DFT results

| formula | system | method | remark | result |
|---|---|---|---|---|
| amorphous SiO2 of ordinary density, built by bond switching | one NH3 molecule, at one cell's lowest site, centred 2.31 Å from the nearest atom of the undisturbed glass, closest contact N to Si 2.05 Å, at rest | r2SCAN+rVV10 | the glass is a bond-switching model | 7th highest harmonic eigenfrequency of the guest with the glass immobilised 740 cm-1; 8th highest harmonic eigenfrequency of the guest with the glass immobilised 730 cm-1; 9th highest harmonic eigenfrequency of the guest with the glass immobilised 350 cm-1; 10th highest harmonic eigenfrequency of the guest with the glass immobilised 230 cm-1; 11th highest harmonic eigenfrequency of the guest with the glass immobilised 230 cm-1; 12th highest harmonic eigenfrequency of the guest with the glass immobilised 180 cm-1 |
| Si(100)-p(2×2) (clean, buckled dimers) | surface Si atom (bonded to 3 Si, and to Hf of the adsorbate; 0.3 Å below the adsorbate-free surface's top heavy atom) beside the adsorbed product of the step Hf(NEtMe)4 → Hf(NEtMe)3* + NEtMe*, coverage = 0.85/nm2 | r2SCAN ΔSCF on r2SCAN+rVV10 geometries | its lab check passed, but had no case like this; the product may have lower forms | Si 2p3/2 XPS peak position on a binding-energy scale zeroed at the adsorbate-free surface's vacuum level and calibrated with one measured line 104.00 eV; Si 2p3/2 core-level shift with respect to the substrate line -0.25 eV; Si 2p3/2 initial-state shift vs. the substrate line -0.22 eV; final-state contribution to the Si 2p3/2 core-level shift relative to the substrate peak -0.03 eV |
| the aqueous equilibrium [WO(O2)(OH)2(H2O)2] + H2O2 ⇌ [WO(O2)2(H2O)2] + 2 H2O | ligand, in any protonation state: peroxide | r2SCAN-D4/SMD//B3LYP-D4 with no outer waters | not checked against measurements, and ωB97M-V/SMD's mean absolute error on binding constants is 8.1 log units | logarithm of the equilibrium constant (log_10 K) at 25 °C 3.6 |
| isolated S⁰–Au⁰ atom pair | lowest electronic state found, unrestricted calculation | scalar-relativistic r2SCAN | - | ⟨S²⟩ value at R = 0.3 Å 0.76; ⟨S²⟩ value at R = 0.35 Å 0.75; ⟨S²⟩ value at R = 0.4 Å 0.75; ⟨S²⟩ value at R = 0.45 Å 0.75; ⟨S²⟩ value at R = 0.5 Å 0.75; ⟨S²⟩ value at R = 0.6 Å 0.75 |